Calculated properties

DFT (LDA) gives B2NP (P3m1) (remark: without LO-TO splitting) a highest zone-center phonon frequency of 981 cm-1.
DFT-r2SCAN gives LiGaS2 (I-42d) (remark: without LO-TO splitting) a highest zone-center phonon frequency of 380 cm-1.
PET-OMat-S (machine-learned potential) gives In2Al4AsSb5 (P3m1, no. 156) (remark: without LO-TO splitting) a highest zone-center phonon frequency of 338 cm-1.
DFT-PBEsol predicts that Al4CO4 (Cmc21) (+2% uniaxial strain along [010], other dimensions held) (remark: without LO-TO splitting) has a highest zone-center phonon frequency of 874 cm-1.